Simulation summary

## CuHgSI in Pna2_1
r2SCAN+rVV10 shifted to the HSE06 gap results
refractive index at 589 nm (along a): 2.79
refractive index at 589 nm (along b): 2.99
refractive index at 589 nm (along c): 3.18

## Na2CO3 in P6_3/mmc
r2SCAN shifted to the HSE06 gap results
refractive index at 589 nm (across c): 1.56
refractive index at 589 nm (along c): 1.42
observed: Na2CO3 (phase not stated): refractive index = 1.535 (single value), refractive index = 1.535 (single listed value)

## Pr2TmCuS5 in Cmc21
r2SCAN shifted to the HSE06 gap results
refractive index at 589 nm (along a): 2.63
refractive index at 589 nm (along b): 2.94
refractive index at 589 nm (along c): 2.61

## AgBiSnSe3 in P2_1/m
r2SCAN+rVV10 shifted to the HSE06 gap results
refractive index at 589 nm (at 32° from c): 4.50
refractive index at 589 nm (at 21° from a): 6.03
refractive index at 589 nm (along b): 6.25

## Nb3SeI3Cl4 in P3m1
r2SCAN+rVV10 shifted to the HSE06 gap results
refractive index at 589 nm (across c): 3.01
refractive index at 589 nm (along c): 2.73

## Ga5O7(OH) in P6_3mc
r2SCAN shifted to the HSE06 gap results
refractive index at 589 nm (across c): 1.90
refractive index at 589 nm (along c): 1.87

## Li2AgZnF6 in P1
r2SCAN shifted to the HSE06 gap results
refractive index at 589 nm (at 58° from b): 1.51
refractive index at 589 nm (at 25° from a): 1.73
refractive index at 589 nm (at 14° from c): 1.74

## Eu2TeBr2 in R-3m
r2SCAN+rVV10 shifted to the HSE06 gap results
refractive index at 589 nm (across c): 2.44
refractive index at 589 nm (along c): 2.21

## Fr3CmSb2O6 in P-3m1
r2SCAN shifted to the HSE06 gap results
refractive index at 589 nm (across c): 2.02
refractive index at 589 nm (along c): 1.94

## Ra2MnBr6 in P2_1/c
r2SCAN+U+rVV10 shifted to the HSE06 gap results
refractive index at 589 nm (at 15° from a): 1.89
refractive index at 589 nm (along b): 1.91
refractive index at 589 nm (at 20° from c): 1.91

## KAgCoCl6 in C2
r2SCAN+U+rVV10 shifted to the HSE06 gap results
refractive index at 589 nm (at 14° from c): 2.35
refractive index at 589 nm (at 14° from a): 3.06
refractive index at 589 nm (along b): 3.27

## cristobalite-type BAsO4
r2SCAN shifted to the HSE06 gap results
refractive index at 589 nm (across c): 1.70
refractive index at 589 nm (along c): 1.67
observed: refractive index = 1.681 (at 589 nm, in the basal plane), refractive index = 1.69 (at 589 nm, along c)

## Ba4Bi2S in C2/m
r2SCAN shifted to the HSE06 gap+SOC results
refractive index at 589 nm (at 44° from c): 3.16
refractive index at 589 nm (along b): 3.28
refractive index at 589 nm (at 19° from a): 3.50

## C4H5ON2Br in P-1
r2SCAN+rVV10 shifted to the HSE06 gap results
refractive index at 589 nm (at 21° from c): 1.54
refractive index at 589 nm (at 30° from a): 1.83
refractive index at 589 nm (nearly perpendicular to the ac plane): 1.91

## Cu2MnSnTe2Se2 in C2
r2SCAN+rVV10 shifted to the HSE06 gap results
refractive index at 589 nm (along b): 3.05
refractive index at 589 nm (at 25° from c): 3.13
refractive index at 589 nm (at 51° from a): 3.50

## CsHg2Br in P2_1/m
r2SCAN+rVV10 shifted to the HSE06 gap results
refractive index at 589 nm (perpendicular to the ab plane): 2.33
refractive index at 589 nm (along b): 3.52
refractive index at 589 nm (along a): 4.15

## Cs2NpSe3 in C2/m
r2SCAN+rVV10 shifted to the HSE06 gap results
refractive index at 589 nm (nearly perpendicular to the ab plane): 2.36
refractive index at 589 nm (at 40° from a): 2.76
refractive index at 589 nm (at 40° from b): 2.78

## ZnInGaSe2S2 in C2
r2SCAN shifted to the HSE06 gap results
refractive index at 589 nm (at 14° from a): 2.60
refractive index at 589 nm (along b): 2.60
refractive index at 589 nm (at 58° from c): 2.64

## RbAlCrF6 in Imma
r2SCAN+U shifted to the HSE06 gap results
refractive index at 589 nm (along a): 1.44
refractive index at 589 nm (along b): 1.42
refractive index at 589 nm (along c): 1.42

## MgCl2·H2O in Pnma
r2SCAN+rVV10 shifted to the HSE06 gap results
refractive index at 589 nm (along a): 1.66
refractive index at 589 nm (along b): 1.64
refractive index at 589 nm (along c): 1.65

## CaMnO2 in R-3m
r2SCAN+U shifted to the HSE06 gap results
refractive index at 589 nm (across c): 1.98
refractive index at 589 nm (along c): 1.97

## CmBN2 in R-3c
r2SCAN shifted to the HSE06 gap results
refractive index at 589 nm (across c): 2.65
refractive index at 589 nm (along c): 2.57

## Cs2SeCl4 in I4/mmm
r2SCAN+rVV10 shifted to the HSE06 gap results
refractive index at 589 nm (across c): 1.98
refractive index at 589 nm (along c): 1.60

## K3HgNi2F9 in P-3m1
r2SCAN+U shifted to the HSE06 gap results
refractive index at 589 nm (across c): 1.56
refractive index at 589 nm (along c): 1.57